First-principles data

[r2SCAN+rVV10] N2 on hydroxylated rutile SnO2(110) (4.7 terminal OH, 4.7 bridging OH per nm²), coverage 0.78 per nm², intact: adsorbate charge state from Bader charge analysis (net charge, electron gain negative) = 0.00 e, adsorption-induced change in vacuum level, ΔE_vac = -0.03 eV
[r2SCAN+rVV10//rev-vdW-DF2] surface reaction Mo(CH3C(O)CHC(CH2)O)_ads → Mo_ads + CH3C(O)CHC(CH2)O_ads on Mo(321) (remark: this method puts whole depositions too far uphill): ΔE_rxn (species adsorbed separately) = 0.07 eV
[r2SCAN meta-GGA] wurtzite-type GaN, (0001) film at -1% biaxial strain, single domain (remark: not checked against measurements): elastic constant C11 = 379 GPa, elastic constant C12 = 148 GPa, elastic constant C13 = 99 GPa, elastic constant C33 = 421 GPa, elastic constant C44 = 96 GPa
[transition-state theory on HSE06-D3(BJ)//r2SCAN+rVV10] a-SiO2 with a surface OH coverage of 4.1 per nm², tetrakis(dimethylamido)hafnium adsorbed on a full inhibitor layer of butyltrihydroxysilane (bound by Si(nBu)(OH)3 + H* → SiC4H11O2* + H2O; 2.8 per nm²), 1.45 nm² cell, gas at 10 Pa (remark: not checked against measurements; one patch of a glass that a learned potential made; the slab has a lower form; with estimated vibrations): log10 of the fractional coverage of physisorbed or chemisorbed intact molecules in equilibrium with the gas at 250 °C, not counting reactions = -6.8